PBE gives Ta(111) (Im-3m) (slab thickness = 7.6 Å) a density of states within about 0.2 eV of the Fermi energy of 1.192 states/eV per atom.
PBE+D3(BJ) gives HfVTe4 (P2/m) a density of states within about 0.2 eV of the Fermi energy of 0.490 states/eV per atom, a spin polarization near EF of 56.31 % and a maximum site-projected spin moment of 1.436 μ_B.
rev-vdW-DF2 predicts that V2MnCo (P4/mmm) has a density of states within about 0.2 eV of the Fermi energy of 0.892 states/eV per atom, an average band velocity magnitude at EF of 2.551 10⁵ m/s, a spin polarization near EF of 38.00 % and a maximum site-projected spin moment of 1.072 μ_B.
optB88-vdW predicts that CoAg(11-20) (P-6m2) (slab thickness = 5.3 Å) has a density of states within about 0.2 eV of the Fermi energy of 1.009 states/eV per atom, a spin polarization near EF of -61.06 % and a maximum site-projected spin moment of 1.718 μ_B.
PBE predicts that CuSe2(100) (Pnnm) (slab thickness = 12.4 Å) has a density of states within about 0.2 eV of the Fermi energy of 0.478 states/eV per atom.
r2SCAN gives V2N3(10-10) (P-3m1) (slab thickness = 4.8 Å) a density of states within about 0.2 eV of the Fermi energy of 0.308 states/eV per atom.
PBEsol predicts that C11b NbSi2(100) (I4/mmm) (slab thickness = 6.6 Å) has a density of states within about 0.2 eV of the Fermi energy of 0.488 states/eV per atom.
LDA gives Ni2AuAlSb2(11-20) (R3m) (slab thickness = 4.2 Å) (remark: doubtful) a density of states within about 0.2 eV of the Fermi energy of 0.724 states/eV per atom.
PBE predicts that MgAl(001) (P2/m) (slab thickness = 22.7 Å) has a density of states within about 0.2 eV of the Fermi energy of 0.404 states/eV per atom.
r2SCAN gives CoFe(100) (Cmmm) (slab thickness = 9.9 Å) a density of states within about 0.2 eV of the Fermi energy of 0.540 states/eV per atom, a spin polarization near EF of -47.27 % and a maximum site-projected spin moment of 3.179 μ_B.
rev-vdW-DF2 gives a free-standing 2D crystal of TiPtSe3Te (Pm) (1-layer slab) a density of states within about 0.2 eV of the Fermi energy of 0.273 states/eV per atom.
revPBE predicts that the (111) surface of Cu (Fm-3m) (8.4 Å film) has a density of states within about 0.2 eV of the Fermi energy of 0.342 states/eV per atom.
r2SCAN+SOC gives SrAlGe(11-20) (P-6m2) (slab thickness = 10.7 Å) a density of states within about 0.2 eV of the Fermi energy of 0.403 states/eV per atom.
PBE gives SrGaAl2Si(11-20) (P-3m1) (slab thickness = 4.2 Å) a density of states within about 0.2 eV of the Fermi energy of 0.796 states/eV per atom.
LDA gives the (100) surface of Ta2AsP (Imm2) (6.7 Å film) a density of states within about 0.2 eV of the Fermi energy of 0.491 states/eV per atom.
PBEsol predicts that D03 TaW3(110) (slab thickness = 4.5 Å) has a density of states within about 0.2 eV of the Fermi energy of 0.891 states/eV per atom.